Calculated properties

MgLu₂HfO₆ (space group R3̄) by WC -> directionally averaged hole effective mass (harmonic mean) 3.123 m0
Cu₄Cd₂SiGeS₈ (space group Pm) by PBEsol -> directionally averaged hole effective mass (harmonic mean) 0.437 m0, Hill shear modulus 30.05 GPa, Hill-averaged Young's modulus 80.30 GPa, maximum zone-centre phonon frequency ω_max of the modelled cell 496.4 cm⁻¹, enthalpy of mixing ΔH_mix from the Pmn21 end members Cu₂CdSiS₄ and Cu₂CdGeS₄ 0.831 meV per atom, VRH Poisson's ratio 0.336
LiNbRhGa (space group F-43m) by MS-B86bl -> directionally averaged hole effective mass (harmonic mean) 0.276 m0
KNaTe (space group P6̄2m) by BEEF-vdW -> directionally averaged hole effective mass (harmonic mean) 0.731 m0
MgK₂ZnH₄F₂ (space group I4/mmm) by MS-PBEl -> directionally averaged hole effective mass (harmonic mean) 0.624 m0
Cs₄AuI₂Cl (space group P2/m) by mBEEF (remark: doubtful) -> directionally averaged hole effective mass (harmonic mean) 2.267 m0
YBS3 (space group C2/m) by PBEsol -> directionally averaged hole effective mass (harmonic mean) 0.716 m0, Hill shear modulus 39.15 GPa, Hill-averaged Young's modulus 100.9 GPa, VRH Poisson's ratio 0.289, polycrystalline P-wave velocity 5.960 km/s
Zn2Hg2SSe2Te (space group Pmm2) by HSE06 (remark: doubtful) -> directionally averaged hole effective mass (harmonic mean) 0.175 m0
HfSnGe₂O₈ (space group C2/m) by r2SCAN-L -> directionally averaged hole effective mass (harmonic mean) 1.591 m0
Na2SrPbBr6 (space group R3) by r2SCAN+rVV10+SOC -> directionally averaged hole effective mass (harmonic mean) 2.013 m0
Cd₇S₅Se₂ (space group R3m) by r²SCAN -> directionally averaged hole effective mass (harmonic mean) 0.406 m0
Rh₄As₄SeS₃ (space group R3) by PBEsol -> directionally averaged hole effective mass (harmonic mean) 0.392 m0, Hill shear modulus 96.98 GPa, Hill-averaged Young's modulus 242.6 GPa, maximum zone-centre phonon frequency ω_max of the modelled cell 366.5 cm⁻¹, enthalpy of mixing ΔH_mix from the P213 end members RhAsS and RhAsSe 9.662 meV per atom, VRH Poisson's ratio 0.251
CdZn₃SiO₆ (space group R3m) by PBEsol -> directionally averaged hole effective mass (harmonic mean) 0.414 m0
Ga₂AlNP₂ (space group Imm2) by AK13 -> directionally averaged hole effective mass (harmonic mean) 0.365 m0
POBr (space group P4/nmm) by r²SCAN -> directionally averaged hole effective mass (harmonic mean) 0.550 m0
Li₂AlRhO₄ (space group P2/m) by r²SCAN (remark: doubtful) -> directionally averaged hole effective mass (harmonic mean) 4.739 m0
In₂Ga₂AlP₅ (space group Imm2) by r2SCAN+D4 -> directionally averaged hole effective mass (harmonic mean) 0.252 m0
CaSnO₂S (space group P4mm) by PBEsol (remark: doubtful) -> directionally averaged hole effective mass (harmonic mean) 1.148 m0
AlInGa2O6 (space group Cm) by r2SCAN+D3(BJ) (remark: doubtful) -> directionally averaged hole effective mass (harmonic mean) 1.547 m0
HfZr₃O₈ (space group P2/m) by r2SCAN+D3(BJ) -> directionally averaged hole effective mass (harmonic mean) 1.960 m0
GaSc2AlN4 (space group Cm) by r²SCAN -> directionally averaged hole effective mass (harmonic mean) 0.463 m0, maximum zone-centre phonon frequency ω_max of the modelled cell 706.2 cm⁻¹, enthalpy of mixing ΔH_mix from the C2/m end members GaAl₃N₄ and GaSc₃N₄ 58.34 meV per atom
TeAsBr (space group P3m1) by r2SCAN+D3(BJ) -> directionally averaged hole effective mass (harmonic mean) 0.671 m0
HfZrBr₈ (space group P2) by LDA -> directionally averaged hole effective mass (harmonic mean) 0.763 m0, maximum zone-centre phonon frequency ω_max of the modelled cell 294.8 cm⁻¹
RbTl₃Si₂Se₆ (space group P1) by r²SCAN -> directionally averaged hole effective mass (harmonic mean) 1.194 m0, maximum zone-centre phonon frequency ω_max of the modelled cell 457.8 cm⁻¹, enthalpy of mixing ΔH_mix from the P1̄ end members Tl₂SiSe₃ and Rb₂SiSe₃ -5.738 meV per atom